Calculated properties

Q: What does r²SCAN give for the (110) face of La₃Si₆N₁₁ (space group No. 100) (top layer a half layer of La, then 2 N)?
A: The E_surf is 2.15 J/m².